BaZrO3 [I4/mcm], +1.5% shear strain between [110] and [001]
functional: HSE06+BSE
refractive index at 589 nm with excitons: 2.238

ZnBeSe2 [P3m1], -3% uniaxial strain along [0001]
functional: HSE06+BSE
refractive index at 589 nm with excitons: 2.694

wurtzite AlN
functional: HSE06+BSE
refractive index at 589 nm with excitons: 2.209
experiment: refractive index 2.1 (infrared)

zinc-blende AlP [F-43m], +0.5% biaxial strain in the (110) plane
functional: HSE06+BSE
refractive index at 589 nm with excitons: 3.118
experiment: unstrained AlP (zincblende, F-43m): refractive index 3 (298 K)